Simulation summary

crystal; symmetry; functional; result
Y3Sc3OsTe2; P-62m; r2SCAN, from the Fermi surface; mean plasma frequency 1.85 eV
LiInRh4O8; F-43m; r2SCAN; volume 11.6 Å³/atom
Na2MnTeO6; R3; derived from harmonic phonons (r2SCAN+U, with PBE+U's Born charges); harmonic heat capacity per volume at 298 K by r2SCAN+U 2.56 MJ/(m³·K)
ScGaN2; Pmc21; r2SCAN+rVV10; "lowest optical vibration at Γ 114 cm⁻¹; highest vibration at Γ, with the longitudinal shift 757 cm⁻¹; mean frequency of the polar vibrations 462 cm⁻¹"